Task: estimate the DFT (r2SCAN) result for AgAu$_3$In [P2$_1$/m].
Answer: E$_f$ -0.1 eV per atom

Q: What does r²SCAN+DMFT at 600 K with a fixed double counting, paramagnetic give for Ni$_5$Pt$_2$ [P4/mmm] (double counting: fixed, bands: r2scan, kelvin: 600)?
A: The band gap of the paramagnetic state from DMFT is 0.0 eV, the maximum persistent local magnetic moment along one axis in the paramagnetic state (DMFT) is 0.28 μ_B and the largest DMFT instantaneous local moment m$_{inst}$ along the spin quantisation axis is 1.03 μ_B.

Q: What does DFT (r2SCAN) give for Fe$_5$AlSi$_4$ [P2$_1$2$_1$2$_1$]?
A: The net spin moment is 0.6 μ_B/atom.

Q: What does DFT (r2SCAN) give for Pt$_5$In$_2$Al [Pbam]?
A: The bulk modulus is 188 GPa.